1. Sr2Cr3O8 (P-1), (001) surface, ending in Sr over 4 O, from the bulk band edges: HSE06 hybrid DFT ionization energy 2.93 eV
2. orthorhombic SiAs₂, S_As center, Wyckoff position 4h (0.05, 0.89, 0.5), at the chemical potential limit most favourable to the defect: r2SCAN+rVV10 with HSE06 band edges (remark: further charges may be stable) formation energy E_f of the defect with charge +1 for a Fermi level at the top of the valence band 0.31 eV, formation energy E_f of the defect with charge -1 for a Fermi level at the top of the valence band 3.04 eV
3. TaRuAs (F-43m), As vacancy: DD-RSH-CAM ε(0/+) − E_v 0.63 eV, donor ionization energy (0/+) 0.49 eV, acceptor ionization energy (-/0) 0.74 eV, E_c − ε(-/0) 0.38 eV, ε(2-/-) − E_v 0.94 eV, E_c − ε(2-/-) 0.17 eV
4. YMgZn₀.₂₃₈Al₀.₇₆₂ (P-62m), randomly substituted solid solution: r2SCAN meta-GGA average Y–Zn nearest-neighbor distance 3.12 Å, average Y–Al nearest-neighbor distance 3.15 Å, average Mg–Zn nearest-neighbor distance 2.83 Å, average Mg–Al nearest-neighbor distance 2.87 Å
5. MgS (R3m), N_S center, under growth conditions most conducive to the defect, on the 3a site at (0, 0, 0.08): r2SCAN with HSE06 band edges ΔH_f (E_F = E_VBM + E_g/2) 1.54 eV
6. Zn2TeSe (P-4m2), Zn vacancy, in the growth that favours it most: r2SCAN+rVV10 with HSE06 band edges ΔH_f (E_F = E_VBM + E_g/2) 0.94 eV
7. AuTa₂Se₆ (C2/m): r2SCAN+rVV10 exfoliation energy (E_exf) 22.1 meV/Å^2, exfoliation energy 81 meV per atom, single-layer electronic density of states at the Fermi energy 0.29 per eV per atom, Φ_monolayer 4.93 eV, single-layer thickness (outermost atoms, center to center) 3.93 Å
8. Ag2In2Se3S (C2), Ag vacancy: r2SCAN+rVV10 with HSE06 band edges acceptor ionization energy (-/0) 0.04 eV, E_c − ε(-/0) 1.12 eV
9. 4H-SiC, V_Si-Sc_Si: HSE06 hybrid DFT (remark: Sc_Si–v_Si(-4) may not be converged; Sc_Si–v_Si can rearrange into a lower defect) total magnetic moment in charge state -4 1 Bohr magnetons
10. SrAg₂TiS₄ (I222), (001) facet, top layer Ag, then 2 S, from the bulk band edges: HSE06 hybrid DFT ionization energy 5.09 eV
11. CaAg4 (I4/m), (101) surface, ending in Ca over Ag and, on the other side, ending in Ag over Ag and Ag: r2SCAN meta-GGA average surface formation energy 0.90 J/m², directionally averaged mean tensile surface stress f 1.4 N/m
12. PKU-5 (Al4B6O15), (11-20) surface, ending in O over B, from the bulk band edges: r2SCAN meta-GGA ionization energy 8.05 eV
13. orthorhombic KCdF₃ (Pnma), (010) facet, top layer KF, then F, from the bulk band edges: r2SCAN meta-GGA electron affinity χ 2.19 eV
14. CaCd₂P₂ (P-3m1), (0001) facet, top layer Cd, then P: r2SCAN meta-GGA perpendicular relaxation of the outermost cadmium atoms away from the slab's central plane -0.21 Å
15. Na₃SiSe₄ (P2₁/c), I_Se center, at (0.14, 0.68, 0.58), Wyckoff 4e, for the growth condition that minimizes the defect's E_f: r2SCAN+rVV10 with HSE06 band edges (remark: further charges may be stable) formation energy E_f of the defect with charge +1 for a Fermi level at the top of the valence band 0.26 eV
16. bixbyite In₂O₃ (Ia-3), Mg_In-Al_In: PBE0 acceptor ionization energy (-/0) 1.33 eV